Compound & Symmetry & Case & Theory & Remark & Strain normal to the (111) plane [%] \\
\hline
Mn$_{3}$CuZn$_{4}$ & Im$\bar{3}$m & -2% biaxial strain in the (111) plane & DFT (PBE) & doubtful & 0.591 \\
spinel GeFe$_{2}$O$_{4}$ & - & -0.75% biaxial strain in the (111) plane & DFT (PBEsol) & doubtful & 1.005 \\
ZnCuRh4O8 & F-43m & -1.2% biaxial strain in the (111) plane & DFT (PBE) & doubtful & 1.314 \\
Sr$_{2}$FeOsO$_{6}$ & Fm$\bar{3}$m & +3% biaxial strain in the (111) plane & DFT (PBE) & doubtful & -2.133 \\